compound & space group & system & theory & remark & result \\
\hline
decomposition of adsorbed Ni(CH3CH(CH3)NC(CH3)NC(CH3)CH3) to an adsorbed Ni atom and adsorbed CH3CH(CH3)NC(CH3)NC(CH3)CH3 on the Al-terminated (10-11) surface of Ni2Al3 & - & - & r2SCAN+rVV10//rev-vdW-DF2 & the same calculation in rev-vdW-DF2 missed its lab check; the barrier may be far too high, as the top wasn't joined to the reactant; no saddle, as the path falls straight to the products & ΔE_max of the proposed path vs. adsorbed reactant 0.33 eV \\
Nb2N & P-31m & interstitial O, under 1 bar each of H2O and H2, if no compound forms & RPBE on rescaled r2SCAN geometries & not checked against measurements & base-10 logarithm of the solid solubility of oxygen at 100 °C in atoms per matrix atom -7.2; base-10 logarithm of the solid solubility of oxygen at 400 °C in atoms per matrix atom -5.2; base-10 logarithm of the solid solubility of oxygen at 800 °C in atoms per matrix atom -4.1 \\
β-Si3N4(0001) surface with 6.0 OH and 6.0 NH groups per nm² & - & surface O atom (bonded to Si; accepting 3 H bonds from N; level with the adsorbate-free surface's top heavy atom) beside reacted Ta(NMe2)5 (turned into C10H31N5Ta (with H from the slab, with no bond to the surface)), θ = 0.67 nm⁻² & r2SCAN ΔSCF on r2SCAN+rVV10 geometries & its lab check passed, but had no case like this; the surface is metastable, as it has a lower form; other products may be lower & BE(O 1s) relative to E_vac of the surface prior to adsorption (single-line experimental calibration) 534.99 eV \\
first transition state of Nb-O bond breaking in the wet etching of Nb2O5 by aqueous HF2⁻ (cluster model NbO(OH)2-ONbO(OH)2) & - & 3 further explicit waters, etchant at 1 mol/L, a path on which the metal first binds the new group; at this point: Nb-F forms and H transfer & ωB97M-V/SMD//B3LYP-D4 & - & Wiberg bond order (WBO) of the niobium–oxygen bond to the leaving group 0.84 \\
Mo(110), with half a layer of O in threefold hollows (2×1) & - & C atom (bonded to 3 H and N; one of 4 alike) of intact adsorbed Hf(NEtMe)4, coverage 0.55 per nm² & PBEsol ΔSCF on r2SCAN+rVV10 geometries & its lab check passed, but had no case like this; at best metastable, as a reacted form is lower & C 1s core-level binding energy relative to E_F (calibrated against one experimental peak) 284.92 eV \\
rock salt Zn0.67Mg0.33O with Ga on 4.17% of the cation sites and compensating vacancies on 2.08% of the cation sites & - & stress-free, one quasi-random Zn29Mg16Ga2O48 cell & r2SCAN+rVV10 & this method missed its lab check & total energy difference with respect to the wurtzite phase -10.6 meV per formula unit \\
tetragonal ordered AlSb0.5As0.5 & P-4m2 & substitutional Ge on the Sb site, atomically ordered alloy & DD-RSH-CAM & this method missed its lab check & highest stable charge state 0.00 e; lowest charge state that is stable -1 e \\
cubic hafnium carbide HfC & Fm-3m & Rh in an interstitial position & optB86b-vdW on r2SCAN geometries & not checked against measurements; it pushes an atom of C off its site & solution energy of Rh relative to bulk Rh 7.33 eV \\
zinc-blende AsGa & F-43m & As-on-Ga antisite defect neighboring a Ga vacancy, net spin moment: 0 μB for charge -1, 1 μB for charge -2 & DFT (r2SCAN) & such values missed their lab check & Franck–Condon shift d_FC in charge state -1, from the geometry of charge state -2 0.14 eV; mean number of phonons emitted (Huang–Rhys factor) on relaxing in charge state -1 from the charge -2 geometry 8.5; effective vibrational energy ħΩ of the charge -1 state along the -1/-2 configuration coordinate 16 meV; Franck–Condon shift d_FC in charge state -2, from the geometry of charge state -1 0.14 eV; mean number of phonons emitted (Huang–Rhys factor) on relaxing in charge state -2 from the charge -1 geometry 8.4; effective vibrational energy ħΩ of the charge -2 state along the -1/-2 configuration coordinate 15 meV \\
(2×1) Si(001) with Cl termination everywhere else & - & band of the bend of SiH bonded to two Cl and Si (the lower in wavenumber of 2 such; one mode per cell) at the reacting site after the step SiHCl3(g) → SiHCl2* + Cl* (at the two atoms of one dimer (bare Si and bare Si)), cell area 2.4 nm² & r2SCAN+rVV10 & not checked against measurements; the product may have lower forms & out-of-plane IR intensity per cell 52 km/mol \\
gaseous CuF(OH) & - & name: fluoro(hydroxo)copper & G0W0@ωB97X-D3(BJ)//ωB97X-D3(BJ) & not checked against measurements & ionisation energy of occupied level 1, counted from the highest, degenerate levels grouped 11.9 eV; ionisation energy of occupied level 2, counted from the highest, degenerate levels grouped 12.2 eV; ionisation energy of occupied level 3, counted from the highest, degenerate levels grouped 12.3 eV; ionisation energy of occupied level 4, counted from the highest, degenerate levels grouped 12.4 eV; ionisation energy of occupied level 5, counted from the highest, degenerate levels grouped 12.5 eV; ionisation energy of occupied level 6, counted from the highest, degenerate levels grouped 12.8 eV \\
In–N bond cleavage in In(OH)F(H2O)-NHIn(OH)2(H2O) (a cluster model of InN) by HF together with H3O⁺ in aqueous solution & - & reactants plus 3 explicit H2O, preformed etchant complex conc. 1 M, incoming group attaches to the metal first & ωB97M-V/C-PCM//B3LYP-D4 & this method missed its lab check; the metal has fewer neighbors than in many solids, so may react far more easily than its film; the metal may hold too few waters; ωB97M-V's barriers on metals are below measured ones; forms with a further bridge, which can be much lower, were left out & ΔG‡(25 °C, largest rise from reactants or any earlier minimum) 62.3 kJ/mol; log10 k (Eyring, per bond, k in s⁻¹, 25 °C, 1 M preassociated etchant) 1.9 \\